Computed values

compound & symmetry & system & theory & remark & ΔE$_f$ [eV] \\
\hline
AgCuS & Cmcm & neutral Ag vacancy, 24-atom cell, from the pure elements & r2SCAN+rVV10 & - & 0.01 \\
Bi$_3$Se$_3$O & P6$_3$/m & neutral vacant Bi site, 28-atom cell, from the pure elements & PET-OMAD-S (machine-learned potential) & - & 0.02 \\
Au$_5$Ag$_2$Cu & C2/m & neutral vacant Cu site, 32-atom cell, from the pure elements & DFT-HSE06 & doubtful: it includes the strain energy of another functional's geometry & 0.60 \\
TaIr$_2$Ga & P4/mmm & neutral vacant Ta site, 32-atom cell, from the pure elements & SevenNet-l3i5 (machine-learned potential) & - & 2.10 \\
ZrMo3C2N2 & C2/m & neutral C-on-N antisite, 32-atom cell, from the pure elements & DFT-r2SCAN & - & 1.77 \\
CuPt-ordered Ga$_2$PAs & - & neutral Ga-on-P antisite, 28-atom cell, from the pure elements & DFT-r2SCAN & - & 2.67 \\
ScAgSn$_2$Se$_4$ & P2/m & neutral vacant Sn site (site 1 of 2), 32-atom cell, from the pure elements & r2SCAN+SOC & doubtful: it includes the strain energy of another functional's geometry & -0.74 \\
La$_2$Cu$_3$Si & P6$_3$/mmc & neutral vacant Cu site, 36-atom cell, from the pure elements & DFT (LDA) & doubtful: it includes the strain energy of another functional's geometry & 0.79 \\
Ga$_8$P$_5$As$_3$ & R3m & neutral vacant P site (site 2 of 5), 48-atom cell, from the pure elements & DFT-HSE06 & doubtful: it includes the strain energy of another functional's geometry & 3.97 \\
MoCo$_4$Pt & F$\bar{4}$3m & neutral Mo-on-Pt antisite, 24-atom cell, from the pure elements & r2SCAN-L & doubtful: it includes the strain energy of another functional's geometry & 0.09 \\
Co$_3$Pt & I4/mmm & neutral vacant Co site (site 3 of 3), 32-atom cell, Co-rich & DFT-HSE06 & doubtful: it includes the strain energy of another functional's geometry & 0.06 \\
GeSi$_7$C$_2$ & R3m & neutral vacant Si site (site 2 of 7), 30-atom cell, from the pure elements & PET-OMat-S (machine-learned potential) & - & 1.65 \\
calcium metatantalate & C2/m & neutral vacant Ta site, 36-atom cell, from the pure elements & MS1 & doubtful: it includes the strain energy of another functional's geometry & 14.12 \\
Ba$_2$CdSb$_2$ & Cmc2$_1$ & neutral Ba self-interstitial, 30-atom cell, from the pure elements & r2SCAN+rVV10 & - & 1.01 \\
HfZrS$_2$Se$_2$ & P2$_1$/m & neutral Zr-on-Hf antisite, 24-atom cell, from the pure elements & rVV10 & - & -0.07 \\
ScGa$_4$Al$_3$N$_8$ & Cm & neutral interstitial O atom, 32-atom cell, from the pure elements & DFT-PBEsol & - & 0.22 \\
PtSTe & C2/m & neutral Pt vacancy, 36-atom cell, from the pure elements & HSE06+D3(BJ) & doubtful: it includes the strain energy of another functional's geometry & 3.17 \\
MgIrZn2O6 & R3 & neutral Ir vacancy, 40-atom cell, from the pure elements & DFT-PBEsol & - & 7.37 \\
La$_6$CuSe$_5$ & C2/m & neutral vacant La site (site 2 of 2), 36-atom cell, from the pure elements & DFT-r2SCAN & - & 2.72 \\
BaPdTe & P-6m2 & neutral Ba vacancy (site 2 of 2), 36-atom cell, from the pure elements & r2SCAN+SOC & doubtful: it includes the strain energy of another functional's geometry & 3.76 \\
B$_4$PAsSb$_2$ & I$\bar{4}$2m & neutral As-on-P antisite, 40-atom cell, from the pure elements & DFT-r2SCAN & - & 0.56 \\
Ca$_2$TiPt$_3$Si$_4$ & P$\bar{4}$m2 & neutral Si self-interstitial, 30-atom cell, from the pure elements & DFT-HSE06 & doubtful: it includes the strain energy of another functional's geometry & 1.67 \\
Sc$_3$ZrPd$_{12}$ & P4/mmm & neutral Zr-on-Pd antisite (site 2 of 5), 32-atom cell, from the pure elements & PET-OMAD-S (machine-learned potential) & - & 1.69 \\
Pt6AuIn & P4/mmm & neutral Pt-on-Au antisite, 32-atom cell, from the pure elements & mBEEF & doubtful: it includes the strain energy of another functional's geometry & -0.19 \\